DFT results

crystal & space group & case & theory & mean distance to the nearest neighbour [Å] & height between the outermost atoms [Å] & mean spacing of the layers [Å] \\
\hline
SnSTe & P3m1 & sheet, 4 layers & r²SCAN+D3(BJ) & 2.728 & 21.87 & 6.167 \\